DFT results

| Crystal | Symmetry | Functional | DMC cohesive energy [eV atom⁻¹] | experiment |
|---|---|---|---|---|
| AlPO4 | P21 | diffusion Monte Carlo on cohesion (with LDA's fixed nodes) | 5.90 | - |
| Ba6SrBr14 | R-3 | diffusion Monte Carlo on cohesion (with LDA's fixed nodes) | 4.16 | - |
| KScO2 | I-42d | diffusion Monte Carlo on cohesion (with LDA's fixed nodes) | 5.48 | - |
| cristobalite-type BAsO4 | I-4 | diffusion Monte Carlo on cohesion (with LDA's fixed nodes) | 5.27 | - |
| Y2Zr4O11 | C2/m | diffusion Monte Carlo on cohesion (with LDA's fixed nodes) | 7.57 | - |
| SiB5C | Cm | diffusion Monte Carlo on cohesion (with LDA's fixed nodes) | 6.05 | - |
| MgZrO3 | R3c | diffusion Monte Carlo on cohesion (with LDA's fixed nodes) | 6.63 | - |
| LiAlB4C4 | Cmce | diffusion Monte Carlo on cohesion (with LDA's fixed nodes) | 6.16 | - |
| AlSi5B23 | P1 | diffusion Monte Carlo on cohesion (with LDA's fixed nodes) | 5.73 | - |
| CsSrI3 | Cmcm | diffusion Monte Carlo on cohesion (with LDA's fixed nodes) | 3.33 | - |
| Be4P2Te | P42/nmc | diffusion Monte Carlo on cohesion (with LDA's fixed nodes) | 3.54 | - |
| ScBeCF | P63mc | diffusion Monte Carlo on cohesion (with LDA's fixed nodes) | 5.52 | - |
| CaSiN2 | I-42d | diffusion Monte Carlo on cohesion (with LDA's fixed nodes) | 5.48 | - |
| Be3As2 | Ia-3 | diffusion Monte Carlo on cohesion (with LDA's fixed nodes) | 3.28 | - |
| Ca2NI | R-3m | diffusion Monte Carlo on cohesion (with LDA's fixed nodes) | 3.84 | - |
| chalcopyrite-type LiPN2 | - | diffusion Monte Carlo on cohesion (with LDA's fixed nodes) | 4.58 | - |
| KMgP | P4/nmm | diffusion Monte Carlo on cohesion (with LDA's fixed nodes) | 2.75 | - |
| Li6Ca14P6SI14 | P-3 | diffusion Monte Carlo on cohesion (with LDA's fixed nodes) | 3.51 | - |
| NaCl-type CaSe | - | diffusion Monte Carlo on cohesion (with LDA's fixed nodes) | 4.56 | cohesive energy 191 kcal/mol (298 K) |
| α-B2O3 | P3121 | diffusion Monte Carlo on cohesion (with LDA's fixed nodes) | 6.70 | cohesive energy 6.4718 eV per atom (hexagonal, 0 K) |
| SiI2 | R-3 | diffusion Monte Carlo on cohesion (with LDA's fixed nodes) | 2.79 | - |
| CaI2 | P42/mnm | diffusion Monte Carlo on cohesion (with LDA's fixed nodes) | 3.39 | CaI2 (P-3m1): cohesive energy 224.7 kcal/mol |
| Zr2SbON3 | P-3m1 | diffusion Monte Carlo on cohesion (with LDA's fixed nodes) | 5.90 | - |
| SeBr2 | P42/mnm | diffusion Monte Carlo on cohesion (with LDA's fixed nodes) | 1.60 | - |